Q: What does rev-vdW-DF2 with spin-orbit coupling give for a 4-layer GaSe stack with AbbA BaaB AccA CaaC stacking (sites lettered from the bottom, anions in capitals) (remark: not checked against measurements)?
A: The V_2 − V_1 (mean electrostatic potential at each layer's atoms, layers numbered from the bottom) is 12.8 mV, the V_3 − V_2 (mean electrostatic potential at each layer's atoms, layers numbered from the bottom) is -24.7 mV and the V_4 − V_3 (mean electrostatic potential at each layer's atoms, layers numbered from the bottom) is -11.5 mV.

Task: estimate the LAK on r2SCAN geometries result for a Ga atom (bonded to 5 O; 2.19 Å from the defect) at an O vacancy holding one H (charge -1; as H on metal; the missing O was bonded to 3 Ga; nearest metals Ga at 1.7 Å, Ga at 1.8 Å, Ga at 2.2 Å, In at 3.2 Å and Ga at 3.4 Å) in a-In-Ga-O (cation ratio In:Ga = 1:5) (remark: such values missed their lab check; a learned potential made the glass; metals trap two of the electrons, and in HSE06 such forms are almost never as stable as charge +1; the sign means little, as η is near 1).
Answer: gallium-71 quadrupolar coupling C_Q -10.4 MHz

Q: What does r2SCAN+rVV10 give for a freestanding HfO<sub>2</sub> membrane with (111) faces and 3 cation layers, derived from the polar oIII polymorph (Pca2_1) (polar axis c, with 4 × (O replaced by 2 F) on each face per 45 Å² cell) (remark: not checked against measurements; it may have no barrier to the lower form; only metastable)?
A: The vertical distance from cation layer 1 to cation layer 2, counted from the surface with positive bound charge is 3.181 Å and the vertical distance from cation layer 2 to cation layer 3, counted from the surface with positive bound charge is 3.089 Å.

Task: estimate the GGA-PBEsol result for a single W adatom on Ta(110) with Mn in a quarter of its top layer (remark: not checked against measurements; a lower site may have been missed; the clean slab's structure differs between functionals; the added element's arrangement is assumed).
Answer: hopping diffusion barrier E<sub>hop</sub> along the lowest-barrier direction 2.065 eV and activation energy for adatom exchange with a surface atom 0.343 eV

Q: What does BEEF-vdW on rescaled rev-vdW-DF2 geometries give for Si-terminated Mo<sub>3</sub>Si(110) with one Mo atom 1.5 Å below the surface replaced by Sc (remark: the same calculation in rev-vdW-DF2 missed its lab check on pure metals)?
A: The ΔE<sub>sub</sub> (Sc from Sc(s), Mo to Mo(s)) is -0.04 eV and the segregation energy E<sub>seg</sub> with respect to the same type of site at a depth of 4.1 Å (negative if this site is favoured) is -0.02 eV.

Q: What does HISS + transition-state theory with a kT/h prefactor give for a regular Si-O bond near the interface of SiO<sub>2</sub> on Si<sub>0.75</sub>Ge<sub>0.25</sub>(001) strained to Si (0.8 Å into the amorphous SiO2 from interface 1, total charge 0, reaction: among the atoms of Si-O + HCl, a step that breaks Cl-H and forms Si-Cl and O-H) (remark: one path at one site in one model; a more direct path may be much lower; not checked against measurements)?
A: The base-10 logarithm of the zero-point-corrected forward rate in s⁻¹ at 125 °C is -6.0 and the base-10 logarithm of the zero-point-corrected forward rate in s⁻¹ at 400 °C is 2.0.

Task: estimate the r²SCAN result for Al on Si's site next to Si on N's site in beta-Si3N4 in P63/m (on the N site with 3 Si neighbours at a mean 1.73 Å, net spin 0 μB at charge +2 and 1 μB at charge +1) (remark: it has rearranged away from the named sites; one charge is never the lowest (negative U); such values missed their lab check).
Answer: free-to-bound emission linewidth at 0 K (electron capture in charge state +2) 0.51 eV

Task: estimate the r2SCAN molecular dynamics result for one impact of a neutral 50 eV Ar atom on bare Si(111), with adatoms and rest atoms (2×2) (incident along the normal, on a line that passes 1.28 Å from Si 1.3 Å below the top and 1.35 Å from Si 1.8 Å below the top, slab at 0 K) (remark: not checked against measurements; not converged with the k-mesh; one trajectory, not a mean).
Answer: relaxed final depth of the retained Ar beneath the highest host atom (above = negative) 3.8 Å, distance from the Ar that stays to the nearest Si atom (after relaxing) 2.86 Å, number of the slab's original bonds that stay broken between surviving atoms after relaxing 8 and number of new bonds in the slab between the atoms that remain, after relaxing 9

Q: What does r²SCAN give for Si-site Mg paired with F at an interstitial site (Mg<sub>Si</sub>–F<sub>i</sub>) in 4H-silicon carbide (4H polytype, charge 0, Cs symmetry, local vibrational mode: the highest of 6, mostly of atoms other than the defect's F and Mg) (remark: may lie within the host's longitudinal optical band)?
A: The kinetic energy distribution (KED) fraction for one carbon atom 2.01 Å from the defect's magnesium is 0.34 and the kinetic energy distribution (KED) fraction for one carbon atom 2.02 Å from the defect's magnesium is 0.28.

Task: estimate the optB88-vdW on rev-vdW-DF2 geometries result for an ordered monolayer of the phosphonic acid C6H7O3P (R-PO(OH)2 → RPO3H* + ½ H2, R = phenyl) on bare RuAl(110) surface (3.99 molecules per nm², 2 per cell) (remark: not checked against measurements; r2SCAN+rVV10's magnetism here may be an artefact; noisy by about 0.05 eV).
Answer: work function of the bare surface 4.92 eV

Task: estimate the r2SCAN+rVV10 result for the reaction O-SiH(NMe2)2* + H2O → O-Si(NMe2)2(OH)* + H2 (co-reactant's ligand exchange; following O-H* + SiH(NMe2)3 → O-SiH(NMe2)2* + HNMe2; the grafted Si is bonded to one O of the surface) on α-cristobalite SiO2(101) with 4.9 single silanols per nm² (1.63 nm² cell).
Answer: highest occupied orbital energy E<sub>HOMO</sub> of the reacted slab (vacuum level at zero, any gaseous product desorbed) -5.38 eV, slab LUMO energy relative to vacuum after the reaction step (any gaseous product removed) -1.00 eV and change in outward dipole moment per cell from the pre-reaction to the post-reaction surface (any gaseous product removed) 0.06 e Å

Task: estimate the RPBE//rev-vdW-DF2 result for the reaction cyclo[CH(O)CHCHCHCHCH]* → cyclo[CCHCHCH(O)CHCH]* + H* on Ir(100).
Answer: activation energy from the adsorbed reactant 0.64 eV

Task: estimate the r²SCAN result for interstitial O at the coincidence interface of Si-terminated CoSi2(111) with N-terminated WC-type TaN(0001) (one solute atom per 0.86 nm², matched at 7:12 surface cells, rotated by 10.9°, TaN strained by -2.2% and -2.2%) (remark: this method missed its lab check; an idealized interface, with no sites tried inside the TaN; a lower structure may exist; the clean interface may be only metastable; the fracture surfaces are metastable; a lower, rearranged form isn't counted; the conductor would break within itself first).
Answer: Δ(2γ_int) per solute atom in the Rice-Wang model, solute on the TaN fracture surface (negative = embrittling) -0.23 eV and change in work of separation per unit area, solute on the TaN fracture surface -0.04 J m-2

Task: estimate the r2SCAN+rVV10 result for GaAs(110) slab, initially bare, with F surface coverage of 3.0 atoms per square nanometre (1.35 nm² cell) (remark: a rebuilt layer, which a real surface needn't reach).
Answer: ⟨q<sub>Bader</sub>⟩ before modification, lifted surface Ga bonded to 2 added F 0.68 e, final mean Bader charge on lifted surface Ga with 2 bonds to added F 1.36 e, mean bond length before surface treatment for the retained back bonds to arsenic of a lifted surface gallium atom binding 2 added F 2.417 Å and d<sub>avg</sub> of uncleaved gallium–arsenic back bonds once the surface is modified (lifted surface Ga carrying 2 added F) 2.476 Å

Q: What does RPBE give for interstitial B at the Σ5 (310)[001] symmetric tilt grain boundary in CsCl-type NiAl (one B atom per 0.52 nm² of boundary, pulled along its normal at 0 K with the lateral lattice held, 112-site bicrystal 5.7 Å across at its narrowest with boundaries 13 Å apart) (remark: not checked against measurements)?
A: The change in ideal tensile strength relative to the clean grain boundary is 10.0 %.

Q: What does r²SCAN give for an In atom (bonded to 5 O; 3.71 Å from the defect) at an O vacancy with one H 2.9 Å away (charge -1; as H on metal; the missing O was bonded to 2 In, 1 Ga and 1 Zn; the metals nearest to the vacant site are In at 1.4 Å, Ga at 1.7 Å, In at 2.5 Å, Zn at 2.5 Å and In at 3.6 Å) in non-crystalline In–Ga–Zn oxide with [In]:[Ga]:[Zn] = 3:1:1 (remark: not checked against measurements; a learned potential made the glass; metals trap two of the electrons, and in HSE06 such forms are almost never as stable as charge +1; without the cell's charged background, about 0.2 eV higher per unit of positive charge; with the core hole its sign may differ)?
A: The initial-state ΔBE(In 1s) vs. the In mean in the defect-free film is 0.24 eV and the initial-state ΔBE(In 1s) vs. the same atom without the defect is 0.05 eV.

Q: What does r2SCAN+rVV10 give for a loss peak (mostly the O-H stretch of OH bonded to Al; the lower in wavenumber of 2 such) in the infrared difference spectrum (after less before, reacting groups only, field normal to the surface, 20 cm-1 line width) of the step O-H* + HfCl4 → O-HfCl3* + HCl on OH-terminated amorphous Al<sub>2</sub>O<sub>3</sub> (7.2 OH nm⁻²) (1.1 nm² cell) (remark: such values missed their lab check in r2SCAN+rVV10; one small patch, and a learned potential made the glass; other bonds also changed, which the equation doesn't show; the product may have lower forms)?
A: The ν̃_harm is 3851 1/cm.

Q: What does ωB97M-V//ωB97X-D3(BJ) give for the reactant complex of the gas-phase abstraction Ir(Me-amd)(CO)2 + Cl → Ir(CH3NC(CH2)NCH3)(CO)2 + HCl (doublet; Me-amd: N,N'-dimethylacetamidinate) (remark: not checked against measurements)?
A: The relative enthalpy ΔH at 298 K (isolated reactants taken as zero) is -187.8 kJ/mol.

Task: estimate the rev-vdW-DF2 result for the PtSe<sub>2</sub> monolayer supported on a polar α-In<sub>2</sub>Se<sub>3</sub>-like In<sub>2</sub>Te<sub>3</sub> monolayer (2×2 on √3×√3 cells, rotated by 30°, the polar layer strained to fit, the polar layer's dipole towards PtSe2, which lies on its fourfold side) (remark: not checked against measurements).
Answer: VBM energy with the top-side vacuum level set to zero -4.903 eV and E<sub>C</sub> − E<sub>vac</sub>,top -4.574 eV

Q: What does HSE give for H_i near SiO<sub>2</sub> on polar-face 4H-SiC (model 3) (2.4 Å into the amorphous SiO2 from interface 2, the C face, (000-1), of 4H-SiC against SiO2, bonded to 1 O at charge +1, bonded to 1 O at charge -1) (remark: one site in one model; includes a wider rearrangement of the stack; its rebonding leaves an atom further out short of a bond; involves a charge that breaks a bond of the interface's own; the H stays a proton, with its electrons on the stack's own atoms; this method missed its lab check)?
A: The E<sub>t</sub> − E<sub>v</sub> (0/-1), 4H-SiC is 1.94 eV, the 0/-1 transition level below the CBM of 4H-SiC is 1.19 eV, the (0/-1) charge transition level above the a-SiO<sub>2</sub> VBM is 4.51 eV and the E<sub>C</sub> − E<sub>t</sub> (0/-1, a-SiO<sub>2</sub>) is 2.96 eV.

Q: What does r2SCAN on r2SCAN+rVV10 geometries give for a C atom (in C2H5Zn; bonded to 3 H and C) of the adsorbed product of the step N-H* + ZnEt2 → N-ZnEt* + C2H6 on (111) surface of TiN with a full NH overlayer where the next nitrogen layer would lie (coverage 1.08 per nm²) (remark: an idealized termination; the product may have lower forms; the hole is probably overscreened in this small cell)?
A: The net Bader charge of the core-ionized carbon atom, core-hole charge included is -1.15 e and the number of electrons gained by the adsorbate on core-hole formation from Bader analysis, which overestimates the charge transfer is 0.51.

Task: estimate the harmonic transition-state theory on RPBE//rev-vdW-DF2 result for the SiH<sub>3</sub>Cl* → SiH<sub>3</sub>* + Cl* step on Si-terminated t-MoSi<sub>2</sub>(112) at a C<sub>6</sub>H<sub>6</sub> precoverage of 1.8 nm⁻² (1.65 nm² cell).
Answer: log10(reaction probability per collision from the gas) at 300 °C, site blocking by the layer ignored -12.4

Task: estimate the r2SCAN+rVV10//rev-vdW-DF2 result for solid Pd(C11H5F6N2)(hfac) (C11H5F6N2 has SMILES FC(F)(F)c1cc(C(F)(F)F)c(-c2ccccn2)[n-]1) (molecular crystal, space group P-1, 8 formula units per primitive cell) (remark: the same calculation in rev-vdW-DF2 missed its lab check on differences between like compounds).
Answer: vibrationless sublimation energy Δ<sub>sub</sub>E at 0 K 165.8 kJ/mol and heat of sublimation at 298 K (approximated as static energy − 2RT) 160.9 kJ/mol

Q: What does HSE give for Al-site Be paired with Al-site Mg (Be<sub>Al</sub>–Mg<sub>Al</sub>) in wurtzite aluminum nitride (charge 0, spin 1, about C1 symmetry, nucleus: Al with 4 N at 1.87 to 1.90 Å, 1.89 Å from the atom with the most spin) (remark: the isotropic part lacks core polarization)?
A: The ²⁷Al Fermi contact coupling A<sub>iso</sub> is -13.8 MHz and the ²⁷Al anisotropic hyperfine constant b (A∥ = a + 2b) is 0.55 MHz.

Task: estimate the r2SCAN+rVV10 on rescaled r2SCAN geometries result for P at an interstitial site (P<sub>i</sub>) in cubic Pt (platinum) in Fm-3m (under 1 bar each of PH3 and H2, if no compound forms) (remark: not checked against measurements; run without spin, though r2SCAN would give the crystal moments; beyond the dilute limit, so only a formal value).
Answer: log10 of the equilibrium concentration of dissolved P in atoms per host atom at 800 °C -1.4

Q: What does rev-vdW-DF2 give for the reaction SiBrCl3* → SiCl3* + Br* on Si-terminated ZrSi2(021) (axes c < a < b) (remark: this method missed its lab check; DFT didn't follow the whole path)?
A: The activation energy from the adsorbed reactant is 0.22 eV and the energy of the activated complex relative to the reactant in the gas phase is -0.18 eV.

Q: What does ωB97X-D3(BJ) give for the gas-phase reaction of AlH(CH<sub>3</sub>)<sub>2</sub> with CH<sub>3</sub>C(O)OH to form Al(CH<sub>3</sub>C(O)O)(CH<sub>3</sub>)<sub>2</sub> by proton transfer and H<sub>2</sub> elimination?
A: The entropy of activation at 298 K and 1 bar (singlet pathway, from separated reactants) is -181.3 J/(mol K) and the zero-point energy of the singlet transition state relative to the separated reactants is -1.9 kJ/mol.

Task: estimate the LC-ωPBE-D3(BJ)/SMD//B3LYP-D4 result for the aqueous reaction with reactants SiHF<sub>2</sub>(SiH<sub>3</sub>) and HOCl and products HCl and SiF<sub>2</sub>(OH)(SiH<sub>3</sub>) (undissociated molecules at 1 mol/L in pure water, no explicit solvent) (remark: checked against only a few measurements).
Answer: ΔG<sub>rxn</sub> at 25 °C -374.4 kJ/mol

Task: estimate the r2SCAN+rVV10 result for rs-ZnS with 25 cation% Ca (stress-free, one quasi-random Zn36Ca12S48 cell).
Answer: effective coordination number of zinc 4.6, mean bond distance of Zn to its bonded neighbours 2.447 Å, effective coordination number of calcium 5.8, mean bond distance of Ca to its bonded neighbours 2.787 Å, effective coordination number of sulfur 4.4 and mean bond distance of S to its bonded neighbours 2.500 Å

Q: What does RPBE give for the C–vacancy pair (C<sub>Ge</sub>–Vac<sub>Ge</sub>) in diamond-cubic germanium in Fd-3m (at the measured lattice, charge -3, C3v symmetry, local vibrational mode: the only one, 2-fold degenerate)?
A: The harmonic frequency calculated in the 64-atom host supercell with one k-point is 633 1/cm.

Task: estimate the rev-vdW-DF2 result for MoO<sub>2</sub>I<sub>2</sub>* dissociation to MoOI<sub>2</sub>* + O* on I/Mo(110) with 5.3 I atoms/nm² (1.12 nm² cell) (remark: this method missed its lab check on clean surfaces' barriers; the barrier may be too high, as the path starts above the reactants' lowest state; the layer rearranges into a higher form than its reference, and a lower one may exist).
Answer: energy of the activated complex relative to the reactant in the gas phase -2.19 eV and ΔE<sub>TS</sub> relative to the clean surface (gas-phase reference for both) 3.67 eV

Q: What does HSE give for Co at an interstitial site (Co<sub>i</sub>) in tetragonal ZrSiO<sub>4</sub> (zirconium silicate) in I4<sub>1</sub>/amd?
A: The r<sub>min</sub>(Co–O), charge state q = -3 is 1.90 Å.